Sc$_4$Ti$_4$Si$_3$Ge in I4mm was studied in r2SCAN meta-GGA, where its formation energy equals -0.76 eV per atom. La$_4$Ti$_4$SiGeO$_{18}$ in Cm was studied in r2SCAN meta-GGA, where its volume equals 12.6 Å³ per atom. MgCdHg$_2$Te$_4$ in P$\bar{4}$2m was studied in GGA-PBEsol, where its bulk modulus equals 40 GPa. Within r2SCAN meta-GGA, Mo$_2$InGaO$_6$ in Pm (remark: doubtful) is found to have a spin polarisation near the Fermi level of 98.17 %. Within DFT-LDA, MoFe$_3$Si$_2$ in P4/mmm (+1.6% uniaxial strain along [001], other dimensions held) is found to have a density of states within about 0.2 eV of the Fermi level of 0.605 states/eV per atom, an energy relative to the unstrained cell of 3.857 meV/atom and a uniaxial stress, positive in tension of 6.893 GPa. Within r2SCAN+D3(BJ), InAlGa2TeSe3 in Cm, #8 (-0.8% isotropic strain within the (100) plane) is found to have a lowest optical phonon at the zone centre (negative if imaginary) of 48.23 cm⁻¹. Mn2AlPb in I4mm was studied in GGA-PBEsol (remark: doubtful: differences from other cells or methods may come from unequal k-meshes, smearings or other settings; without LO-TO splitting), where its highest zone-center phonon frequency equals 380 cm⁻¹. Mn4GaAl in Cmmm (-1.2% biaxial strain in the (001) plane) was studied in HSE06 hybrid DFT, where its computed band gap equals 0.00 eV. TaCu$_3$ in P$\bar{6}$m2 was studied in WC, where its density of states within about 0.2 eV of the Fermi level equals 0.521 states/eV per atom and its mean Fermi velocity equals 5.449 10⁵ m/s. Within GGA-PBEsol, W4Nb3Mo in Cm is found to have a volume of 16.2 Å³ per atom. Within PBEsol+DMFT, BaZn$_2$Ni in R3m is found to have a largest lasting moment of a d shell in the paramagnet of 0.040 μB, a largest instantaneous moment of a d shell of 0.862 μB and a mass enhancement of the quasiparticles of 1.077. Within r2SCAN+rVV10, Ge6SSeTe4 in P3m1, No. 156 is found to have a volume of 25.3 Å³ per atom. Within HISS, AcF$_2$I in P$\bar{3}$m1 (-2.4% uniaxial strain along [1-100]) is found to have a computed band gap of 5.70 eV. Ni$_3$Ga$_2$Ge in P$\bar{3}$m1 was studied in r2SCAN meta-GGA, where its formation energy equals -0.24 eV per atom. Within rVV10, Au$_3$SF$_2$ in Immm (+1.6% uniaxial strain along [100]) is found to have a volume of 17.7 Å³ per atom. Within GGA-PBEsol, Mg$_2$HgO$_3$ in P$\bar{6}$m2 is found to have a formation energy of -1.76 eV per atom.